* Cs5Na3Te8 [#8]: PET-OMat-S+D3(BJ) (machine-learned potential) (remark: doubtful: the cells may differ in a second way, such as a distortion that only some of them made, so their differences needn't come from the stated change) V/N 40.2 Å³ per atom
* MoMn2Al [Fm-3m]: r2SCAN (remark: doubtful) V/N 14.5 Å³ per atom
* Zr4Pd2Bi5Sb [#42]: PET-OMat-S (machine-learned potential) V/N 24.3 Å³ per atom
* Sc2Al3Si2 [#12]: SevenNet-0 (machine-learned potential) V/N 17.3 Å³ per atom
* LaYO2 [R-3m]: PBEsol V/N 20.3 Å³ per atom
* MgAgLa4HgSn [#47]: r2SCAN+D3(BJ) V/N 29.3 Å³ per atom
* Al2TeSSe [#9]: PBEsol V/N 27.9 Å³ per atom
* Co4Ni3Pd [#187]: EAM (force field) V/N 11.6 Å³ per atom